Simulation summary

K2NiP2 in Cmcm
functional: r2SCAN with independent particles and r2SCAN's gap
high-frequency dielectric constant ε∞ in the independent-particle approximation: 8.84
polarization-dependent absorption edge shift: 0.30 eV

WS2 in R-3m
functional: r2SCAN+D4 with independent particles and r2SCAN+D4's gap
high-frequency dielectric constant ε∞ in the independent-particle approximation: 11.00
polarization-dependent absorption edge shift: 0.80 eV
experiment: WS2 (3R, R3m): electronic permittivity 19 (in the basal plane, 298 K, derived from reflectance at 0.83 um)

AsCsMoO6 in P43, no. 78
functional: r2SCAN with independent particles and HSE06's gap
high-frequency dielectric constant ε∞ in the independent-particle approximation: 4.98
Abbe number: 13.3
polarization-dependent absorption edge shift: 0.25 eV
photovoltaic efficiency limit for an absorber thickness of 500 nm: 1.5 %
α at λ = 589 nm: 0.00 per μm

CdGeS3 in I-42d, no. 122
functional: r2SCAN with independent particles and HSE06's gap
high-frequency dielectric constant ε∞ in the independent-particle approximation: 5.30
Abbe number: 14.3
polarization-dependent absorption edge shift: 0.09 eV
photovoltaic efficiency limit for an absorber thickness of 500 nm: 2.5 %
α at λ = 589 nm: 0.00 per μm

wurtsalt N2ZnZr
functional: r2SCAN+D4 with independent particles and r2SCAN+D4's gap
high-frequency dielectric constant ε∞ in the independent-particle approximation: 7.98
polarization-dependent absorption edge shift: 0.12 eV

CdSSe2Si in P42/mnm, no. 136
functional: r2SCAN with independent particles and HSE06's gap
high-frequency dielectric constant ε∞ in the independent-particle approximation: 4.99
Abbe number: 14.6
polarization-dependent absorption edge shift: 0.02 eV
photovoltaic efficiency limit for an absorber thickness of 500 nm: 1.1 %
α at λ = 589 nm: 0.00 per μm

RbSbZn in P63/mmc, no. 194
functional: r2SCAN+rVV10 with independent particles and HSE06's gap
high-frequency dielectric constant ε∞ in the independent-particle approximation: 8.74
polarization-dependent absorption edge shift: 1.20 eV
photovoltaic efficiency limit for an absorber thickness of 500 nm: 32.1 %
α at λ = 589 nm: 9.93 per μm

Ca2F2O2 in P-3m1, no. 164, gap: HSE06, wavelength: 589, thickness: 500
functional: r2SCAN with independent particles and HSE06's gap
high-frequency dielectric constant ε∞ in the independent-particle approximation: 2.45

Br6STl2 in Fm-3m, no. 225
functional: r2SCAN+rVV10 with independent particles and r2SCAN+rVV10's gap
high-frequency dielectric constant ε∞ in the independent-particle approximation: 8.20
polarization-dependent absorption edge shift: 0.00 eV

KMgSb in P4/nmm, no. 129
functional: r2SCAN+rVV10 with independent particles and r2SCAN+rVV10's gap
high-frequency dielectric constant ε∞ in the independent-particle approximation: 7.46
polarization-dependent absorption edge shift: 0.42 eV

monoclinic AsGe
functional: r2SCAN with independent particles and optB86b-vdW's gap
high-frequency dielectric constant ε∞ in the independent-particle approximation: 18.35
polarization-dependent absorption edge shift: 0.48 eV

LiNZn in P63mc, no. 186
functional: r2SCAN with independent particles and rev-vdW-DF2's gap
high-frequency dielectric constant ε∞ in the independent-particle approximation: 8.59
polarization-dependent absorption edge shift: 1.93 eV

K2NaInP2 in Ibam
functional: r2SCAN+rVV10 with independent particles and r2SCAN+rVV10's gap
high-frequency dielectric constant ε∞ in the independent-particle approximation: 6.79
polarization-dependent absorption edge shift: 0.25 eV

RbS2Sc in R-3m, no. 166
functional: an independent-particle absorption spectrum (r2SCAN+rVV10, shifted to HSE06's gap)
high-frequency dielectric constant ε∞ in the independent-particle approximation: 5.08
static birefringence Δn (IPA): 0.119
long-wavelength refractive index (IPA): 2.25
Abbe number: 12.8
polarization-dependent absorption edge shift: 0.03 eV
calculated energy of the absorption threshold above the fundamental gap: 0.92 eV

Br6K2Se in Fm-3m, no. 225
functional: an independent-particle absorption spectrum (r2SCAN, shifted to HSE06's gap)
high-frequency dielectric constant ε∞ in the independent-particle approximation: 5.27
polarization-dependent absorption edge shift: 0.00 eV
calculated energy of the absorption threshold above the fundamental gap: 0.24 eV

vacancy-ordered double perovskite Br6PdRb2
functional: an independent-particle absorption spectrum (r2SCAN, shifted to HSE06's gap)
high-frequency dielectric constant ε∞ in the independent-particle approximation: 5.51
polarization-dependent absorption edge shift: 0.00 eV
calculated energy of the absorption threshold above the fundamental gap: 0.61 eV

CsTaS3 in P63mc
functional: r2SCAN+rVV10 with independent particles and HSE06's gap
high-frequency dielectric constant ε∞ in the independent-particle approximation: 6.42
polarization-dependent absorption edge shift: 0.21 eV
photovoltaic efficiency limit for an absorber thickness of 500 nm: 16.9 %
α at λ = 589 nm: 6.78 per μm

Ag2TiO3 in C2/m
functional: r2SCAN with independent particles and HSE06's gap
high-frequency dielectric constant ε∞ in the independent-particle approximation: 5.95
polarization-dependent absorption edge shift: 0.16 eV
photovoltaic efficiency limit for an absorber thickness of 500 nm: 9.7 %
α at λ = 589 nm: 0.00 per μm

B2Na3Nb3O12 in P-62m, no. 189
functional: r2SCAN with independent particles and HSE06's gap
high-frequency dielectric constant ε∞ in the independent-particle approximation: 3.93
Abbe number: 20.0
α at λ = 589 nm: 0.00 per μm

As2Ge2Te5 in P-3m1, no. 164
functional: r2SCAN with independent particles and optB86b-vdW's gap
high-frequency dielectric constant ε∞ in the independent-particle approximation: 74.94
polarization-dependent absorption edge shift: 0.05 eV

Ba3Nb6O26Si4 in P-62m, no. 189
functional: r2SCAN with independent particles and HSE06's gap
high-frequency dielectric constant ε∞ in the independent-particle approximation: 4.02
Abbe number: 22.2
polarization-dependent absorption edge shift: 0.33 eV
α at λ = 589 nm: 0.00 per μm

AsGaHgS in R3m, no. 160, gap: own, wavelength: 589, thickness: 500
functional: r2SCAN with independent particles and r2SCAN's gap
high-frequency dielectric constant ε∞ in the independent-particle approximation: 10.81

MgMoN4Rb4 in I222, no. 23
functional: r2SCAN with independent particles and HSE06's gap
high-frequency dielectric constant ε∞ in the independent-particle approximation: 4.32
Abbe number: 12.8
polarization-dependent absorption edge shift: 0.62 eV
photovoltaic efficiency limit for an absorber thickness of 500 nm: 3.5 %
α at λ = 589 nm: 0.00 per μm

Rb2TeI2Cl4 in P-1, gap: HSE06, wavelength: 589, thickness: 500
functional: r2SCAN+rVV10 with independent particles and HSE06's gap
high-frequency dielectric constant ε∞ in the independent-particle approximation: 4.73